Simulation summary

## Rh(CH2CHCH2)(CO)2 adsorbed on Rh(211) precovered with 11.2 H per nm², 1.07 nm² cell
rev-vdW-DF2 results
adsorbate net charge from Bader charge analysis: -0.24 e
adsorption-induced work function change: -0.43 eV
highest harmonic vibrational frequency of the adsorbate: 3135 1/cm